Calculated properties

transition-state theory on ωB97M-V//r2SCAN+rVV10 gives the reaction O-VO(OiPr)2* + H2O → O-V(OH)2(OiPr)2* (addition across a double bond; following O-H* + VO(OiPr)3 → O-VO(OiPr)2* + iPrOH; the grafted V is bonded to one O of the surface) on silanol-terminated SiO₂(101) in the α-cristobalite structure, α_OH = 4.9 OH/nm² (single silanols only) (slab model with a 1.63 nm² lateral cell) (remark: not checked against measurements; a higher saddle may lie on the way) a log10 of the rate of crossing the barrier in s⁻¹ (from the gas at 1 Torr, per free site, 100 °C) of -8.4, a log10 of the rate of crossing the barrier in s⁻¹ (from the gas at 1 Torr, per free site, 200 °C) of -6.5, a log10 of the rate of crossing the barrier in s⁻¹ (from the gas at 1 Torr, per free site, 300 °C) of -5.2, a log10 of the rate of crossing the barrier in s⁻¹ (from the gas at 1 Torr, per free site, 400 °C) of -4.3, a log10 of the rate constant of crossing the barrier in s⁻¹ (from the adsorbed state, 100 °C) of -5.8 and a log10 of the rate constant of crossing the barrier in s⁻¹ (from the adsorbed state, 200 °C) of -2.1.